Calculated properties

When CuAg (P4/mmm, #123) (+1% strain applied along the [100] axis) is calculated with HSE06, the electronic density of states near the Fermi level (within about 0.2 eV) is 0.225 states/eV per atom.
When SnNiCa (P4/nmm, #129) (-1% strain applied along the [001] axis) is calculated with TPSS, the electronic density of states near the Fermi level (within about 0.2 eV) is 0.714 states/eV per atom.
When Mo2NbGe2Si4 (Fmm2, #42) is calculated with HSE06, the atomic volume is 14.2 Å3/atom.
We ran PBEsol on ZrCa2O2Se2 (I4/mmm, #139) and found that its formation energy is -2.53 eV per atom.
When Sc3Te4 (I-43d, #220) (using the Np3Te4 cell parameters) is calculated with LDA, the electronic density of states near the Fermi level (within about 0.4 eV) is 0.946 states/eV per atom.
We ran HISS on Pt2Nb (Immm, #71) and found that its electronic density of states near the Fermi level (within about 0.2 eV) is 0.379 states/eV per atom and its average electron speed at the Fermi level is 8.526 10⁵ m/s.
When Ni9FeMn2 (P-3m1, #164) is calculated with r2SCAN+rVV10, the electronic density of states near the Fermi level (within about 0.4 eV) is 0.508 states/eV per atom, the spin polarization near EF is -35.47 % and the largest local spin magnetic moment μ_spin is 3.598 Bohr magnetons.
We ran MACE-MPA-0 (machine-learned potential) on chromium(III) nitride (P-6m2, #187) and found that its relative energy vs. the P63/mmc polymorph is 17.46 meV/atom.